Computed values

crystal	symmetry	functional	result
Nb3Ta2B6	Cmmm	DFT-r2SCAN	ε″ (interband, 0.5 eV) 66; ε″ (interband, 0.75 eV) 47; ε″ (interband, 1 eV) 33; ε″ (interband, 1.25 eV) 28; ε″ (interband, 1.5 eV) 25; ε″ (interband, 2 eV) 19
Ga4PdNiSr2	Amm2	DFT-r2SCAN	ε″ (interband, 0.5 eV) 64; ε″ (interband, 0.75 eV) 55; ε″ (interband, 1 eV) 36; ε″ (interband, 1.25 eV) 24; ε″ (interband, 1.5 eV) 19; ε″ (interband, 2 eV) 9.1
InAu3Mg	Cm	DFT-r2SCAN	ε″ (interband, 3 eV) 7.3; ε″ (interband, 5 eV) 3.9
Zr5Sb3N	P6_3/mcm	DFT-r2SCAN	ε″ (interband, 3 eV) 13; ε″ (interband, 5 eV) 11
Hg2TeS	P-4m2	r2SCAN+rVV10	ε″ (interband, 0.5 eV) 4.6; ε″ (interband, 0.75 eV) 4.4; ε″ (interband, 1 eV) 4.2; ε″ (interband, 1.25 eV) 4.2; ε″ (interband, 1.5 eV) 4.8; ε″ (interband, 2 eV) 6.9
Ga4Zn3La	P4/mmm	DFT-r2SCAN	ε″ (interband, 3 eV) 19; ε″ (interband, 5 eV) 4.7
SbTe2Se6	C2/m	r2SCAN+rVV10	ε″ (interband, 0.5 eV) 21; ε″ (interband, 0.75 eV) 7.0; ε″ (interband, 1 eV) 2.5; ε″ (interband, 1.25 eV) 5.6; ε″ (interband, 1.5 eV) 8.1; ε″ (interband, 2 eV) 18
Y2AgGe3	Fmmm	DFT-r2SCAN	ε″ (interband, 0.5 eV) 50; ε″ (interband, 0.75 eV) 26; ε″ (interband, 1 eV) 21; ε″ (interband, 1.25 eV) 27; ε″ (interband, 1.5 eV) 28; ε″ (interband, 2 eV) 23